Simulation summary

hydroxylated α-cristobalite SiO₂(101) (single silanols, 4.9 OH/nm²), reaction Si-O-H* + SiCl4 → Si-O-SiCl3* + HCl (next cycle's ligand exchange; following O-H* + SiCl4 → O-SiCl3* + HCl and then O-SiCl3* + H2O → O-SiCl2(OH)* + HCl and then O-SiCl2(OH)* + H2O → O-SiCl(OH)2* + HCl and then O-SiCl(OH)2* + H2O → O-Si(OH)3* + HCl; the grafted Si is bonded to one O of the surface), 1.63 nm² cell / transition-state theory on rev-vdW-DF2//r²SCAN+rVV10 (remark: r2SCAN+rVV10 missed its lab check on barriers; a higher saddle may lie on the way) / log10 of the rate of crossing the barrier in s⁻¹ (from the gas at 1 Torr, per free site, 100 °C): -3.7 / log10 of the rate of crossing the barrier in s⁻¹ (from the gas at 1 Torr, per free site, 200 °C): -2.7 / log10 of the rate of crossing the barrier in s⁻¹ (from the gas at 1 Torr, per free site, 300 °C): -2.1 / log10 of the rate of crossing the barrier in s⁻¹ (from the gas at 1 Torr, per free site, 400 °C): -1.6 / log10 of the rate constant of crossing the barrier in s⁻¹ (from the adsorbed state, 100 °C): 2.4 / log10 of the rate constant of crossing the barrier in s⁻¹ (from the adsorbed state, 200 °C): 4.4
Ta2AlC (space group P63/mmc), N migration by the interstitial mechanism, in the fastest direction, within the (001) plane, under 1 bar each of NH3 and H2, as if the solution stayed dilute and no compound formed / r²SCAN+rVV10 + harmonic transition-state theory on rescaled r²SCAN geometries and vibrations (remark: not checked against measurements; one saddle of the network is mostly a move of host atoms, with an assumed prefactor; beyond the dilute limit, so only a formal value) / log10 of the permeability in atoms/(m s) (100 °C): 0.2 / log10 of the permeability in atoms/(m s) (400 °C): 10.6 / log10 of the permeability in atoms/(m s) (800 °C): 15.6
bare GaN(10-10), reaction InMe3 → InMe2* + Me* (dissociative adsorption), 0.99 nm² cell / HSE06-D3(BJ)//r²SCAN+rVV10 / calculated gap of the thin slab with its surface states (before the step): 2.82 eV / highest occupied level of the slab (before the step, relative to vacuum): -6.30 eV / lowest unoccupied level of the slab (before the step, relative to vacuum): -3.49 eV / calculated gap of the thin slab with its surface states (with the products adsorbed): 2.85 eV
bare RuAl(110), C atom (bonded to 3 H and Pt; one of 2 alike) of intact adsorbed Pt(MeCp)Me3, coverage 1.00 per nm² / RPBE ΔSCF on r²SCAN+rVV10 geometries (remark: not checked against measurements; partly dissociated, with a bond stretched by over 18%; at best metastable, as a reacted form is lower) / core-level C 1s binding-energy shift (relative to C bonded to 3 H and Pt in gaseous Pt(MeCp)Me3, after adding the adsorbate-free surface's work function): -1.38 eV
reaction Co(iPr-dad)2* → Co(CH3CH(CH3)NCHCNCH(CH3)CH3)(iPr-dad)* + H* on Si-terminated CoSi2(111) precovered with 16.1 Si per nm², 1.49 nm² cell, iPr-dad: 1,4-diisopropyl-1,4-diazabutadiene / harmonic transition-state theory on r²SCAN+rVV10//rev-vdW-DF2 (remark: the same calculation in rev-vdW-DF2 missed its lab check on clean surfaces' barriers; the barrier may be too high, as the path starts above the reactants' lowest state; may be too fast, as any rise to the separated fragments isn't counted) / log10 of the forward rate constant in s⁻¹ (200 °C): 0.4 / log10 of the forward rate constant in s⁻¹ (300 °C): 2.5 / log10 of the forward rate constant in s⁻¹ (400 °C): 4.0 / log10 of the reaction probability per collision from the gas (300 °C): -4.1
In-Ga-Zn oxide (amorphous, 2:3:1 metal atomic ratio), O atom (bonded to 1 In, 1 Ga and 1 Zn at 1.81 to 2.13 Å), defect-free, quenched sample 7 / DFT-r2SCAN (remark: such values missed their lab check; a learned potential made the glass) / quadrupole coupling C_Q of ¹⁷O: 5.43 MHz / field-gradient asymmetry η: 0.74
hydroxylated (1̄11) facet of m-HfO₂ bearing 2.3 terminal and 2.3 bridging OH groups plus 2.3 adsorbed H₂O per nm², surface Hf atom (bonded to 6 O, and to O of the adsorbate; 2.0 Å below the adsorbate-free surface's top heavy atom) beside intact adsorbed Mo(CO)6, coverage 0.76 per nm² / r²SCAN on r²SCAN+rVV10 geometries / Bader charge of Hf (ground state): 2.66 e / Bader charge of Hf (with the core hole, counting its charge): 2.81 e
In-Ga-Zn oxide (amorphous, 3:2:1 metal atomic ratio), Ga atom (bonded to 4 O; 3.66 Å from the defect) at interstitial H (charge +1; as a hydroxyl; nearest metals Zn at 2.4 Å, Ga at 2.5 Å, Zn at 2.5 Å, In at 2.9 Å and In at 3.1 Å) / HSE06 on r²SCAN geometries (remark: such values missed their lab check; a learned potential made the glass; the sign means little, as η is near 1) / quadrupole coupling C_Q of ⁷¹Ga: -11.0 MHz
β-Si3N4(0001) with 6.0 NH2 and 6.0 NH per nm², reaction N-Zr(NEtMe)3* + N2H4 → N-Zr(NEtMe)2(NHNH2)* + HNEtMe (co-reactant's ligand exchange; following N-H* + Zr(NEtMe)4 → N-Zr(NEtMe)3* + HNEtMe; the grafted Zr is bonded to one NH and one NH2 of the surface), 1.50 nm² cell / RPBE//r²SCAN+rVV10 (remark: not checked against measurements) / reaction energy (from the separated reactants to the separated products): -0.11 eV / reaction energy (from the separated reactants to the separated products, at the best site found): -0.71 eV / reaction energy (from the separated reactants to the adsorbed products, before desorption): 0.69 eV / desorption energy of the gaseous product: -0.80 eV
MoCl₅ + Al(N(CH₃)₂)3 → Mo(N(CH₃)₂)Cl₄ + Al(N(CH₃)₂)2Cl (ligand exchange, gas phase) / ωB97X-D3(BJ) / Mo-N distance (new bond in the first product): 1.84 Å / Mo-N Mayer bond order (new bond in the first product): 1.39 / Hirshfeld charge on the Mo in the first product: 0.70 e / Al-Cl distance (new bond in the second product): 2.10 Å / Al-Cl Mayer bond order (new bond in the second product): 1.13 / Hirshfeld charge on the Al in the second product: 0.57 e
N₂H₄* → NH₂NH* + H* on Ru(101̄5) with 2.4 Me-amd per nm², 1.69 nm² cell, Me-amd: N,N'-dimethylacetamidinate / r²SCAN+rVV10//rev-vdW-DF2 (remark: the same calculation in rev-vdW-DF2 missed its lab check on clean surfaces' barriers; the barrier may be too high, as the path starts above the reactants' lowest state; any barrier to entering the layer is left out) / energy of the transition state relative to the gas-phase reactant: -0.75 eV
hydrogen interstitial close to the amorphous La₂O₃/amorphous SiO₂ interface, 4.2 Å into the amorphous SiO2 from interface 1, bonded to 1 O at charge +1, bonded to 1 Si at charge -1 / DFT-HSE06 (remark: one site in one model; its depth differs with its charge) / net spin moment (charge state -1): 0.00 μB / length of the H atom's shortest bond, to Si (charge state -1): 1.472 Å / intrinsic atomic orbital (IAO) charge of the H atom (charge state -1): -0.20 e
the aqueous cleavage of the Si-N bond of Si(NH2)2(OH)-NH2 (a cluster model of silicon nitride) by HF with HCl, 3 further explicit waters, etchant at 1 mol/L, its parts already together, associative path / PBE0-D3(BJ)/SMD//B3LYP-D4 (remark: this method missed its lab check; the change with temperature is unreliable; ωB97M-V's Si-N barriers are far below those from measured etch rates) / log10 of the Eyring rate per bond in s⁻¹ (80 °C, 1 mol/L of preassociated etchant): 7.1
clean bixbyite In₂O₃(111) surface, F atom (in F5W; bonded to W; F-W 1.83 Å; one of 2 alike) of reacted WF6 (split into F5W (on In and O) and F (on In)), coverage 0.56 per nm² / HSE06 ΔSCF on r²SCAN+rVV10 geometries (remark: its lab check passed, but had no case like this; other products may be lower; less sure, as electrons probably drifted into a level that the hole pulls down) / core-level F 1s binding energy (from the vacuum level of the adsorbate-free surface, calibrated to one measured line): 691.66 eV
wet-etch step in which H₃PO₄ in water breaks the Ge-O bond of the GeO₂ cluster model Ge(OGeH₃)₂(OH)-OGeH₃, 3 further explicit waters, etchant at 1 mol/L, associative path / ωB97M-V/SMD//B3LYP-D4 (remark: this method missed its lab check) / Gibbs energy of the product complex relative to the separated reactants (25 °C): 17.9 kJ/mol
(0001) surface of wurtzite (P63mc) ZnO, with water at a chemical potential of -1.0 eV from a free molecule's energy at 0 K, lowest termination found, mean of both sides, with OH⁻ added on the polarization's positive face and H⁺ added on its negative one / r²SCAN+rVV10 (remark: not checked against measurements) / water coverage: 2.8 H2O per nm²
zinc blende gallium monoarsenide (space group F4̄3m), pair made of a missing Ga atom and a C dopant on an As site, net spin 1 μB at charge -1 and 2 μB at charge -2, in a metastable form at charge -1 / HISS (remark: may be a broken-symmetry spin state; the pair isn't bound at some charges; other motions may carry the capture; the carrier changes its orbital on the way; from an extrapolated curve; such barriers missed their lab check, and real ones can be far lower) / Marcus capture barrier (electron capture at charge -1): 0.56 eV
3C-carborundum (space group F4̄3m), pair made of a C-on-Si antisite and a B dopant on a Si site, 3C polytype, charge +1, Cs symmetry, local vibrational mode: the 3rd highest of 6, mostly of atoms other than the defect's C and B, in a phonon gap / HSE06 at r²SCAN's lattice (remark: its lab check passed, but had no case like this; the structure may be metastable in r2SCAN) / harmonic wavenumber: 691 cm-1
cubic MgZn₇Se₈ (space group F4̄3m), Li interstitial defect, an ordered alloy / DD-RSH-CAM / distance from the Li atom to its nearest neighbour, Se (charge +1): 2.41 Å
TiN(111), with a full layer of NH in the places of the next N, intact adsorbed CO, coverage 1.08 per nm² / r²SCAN on r²SCAN+rVV10 geometries (remark: an idealized termination; a bond of the surface opens) / work function with the adsorbate: 2.87 eV
Si–C bond scission in Si(OH)₃-CH₃, a molecular model of low-k organosilicate glass, via acidic hydrolysis with H₃O⁺ in water, no further explicit waters, etchant at 1 mol/L, direct path with no adduct / DLPNO-CCSD(T)/CBS//B3LYP-D4 plus ωB97M-V/SMD solvation (remark: this method missed its lab check; the change with temperature is unreliable; a structure keeps a stray imaginary mode; with so few waters the barrier may be far off) / log10 of the Eyring rate per bond in s⁻¹ (80 °C, 1 mol/L of etchant): -7.6 / log10 of the Eyring rate per bond in s⁻¹ (160 °C, 1 mol/L of etchant): -4.9
clean Cu(100), ordered monolayer of the carboxylic acid C12H25NO2 (R-COOH → RCOO* + ½ H2, R = 11-aminoundecyl) / rev-vdW-DF2 (remark: this kind of calculation missed its lab check) / packing density with the lowest energy per molecule (out of 3.94, 4.51 and 5.26): 5.26 molecules/nm²
In-Ga-Zn oxide (amorphous, 1:4:1 metal atomic ratio), O atom (bonded to 1 In and 2 Ga; to 2 In and 2 Ga without the defect; 3.10 Å from the defect) at an O vacancy (charge 0; the missing O was bonded to 3 Ga; nearest metals Ga at 1.2 Å, Ga at 1.7 Å, Ga at 3.0 Å, Zn at 3.1 Å and Ga at 3.5 Å) / DFT-r2SCAN (remark: not checked against measurements; a learned potential made the glass; with the core hole its sign may differ) / initial-state O 1s binding-energy shift (relative to its element's mean in the defect-free film): 0.20 eV / initial-state O 1s binding-energy shift (relative to the same atom without the defect): -0.07 eV
reaction Rh(hfac)(CO)2* → Rh(hfac)(CO)* + CO* on Rh(211) precovered with 1.1 hfac per nm², 1.78 nm² cell, hfac: hexafluoroacetylacetonate / r²SCAN+rVV10//rev-vdW-DF2 (remark: the same calculation in rev-vdW-DF2 missed its lab check on clean surfaces' barriers; the slab's lower magnetic state isn't used) / activation barrier from the adsorbed reactant: 0.11 eV / energy of the transition state relative to the gas-phase reactant: -4.22 eV